Computed values

Crystal; System; Functional; Bond distance between the indium centre and the carboxyl O donor atom [Å]; In–O_OH distance [Å]; Length of the shortest In–OH₂ bond [Å]; In–H2O bond length (max) [Å]
[In(C3H7NO2)(OH)(H2O)4]²⁺ in aqueous solution; "octahedral, singlet, ligand bound by 1 carboxyl O, protonated at amine N; ligand, in any protonation state: L-alaninate"; B3LYP-D4/C-PCM with no outer waters; 2.161; 2.048; 2.234; 2.272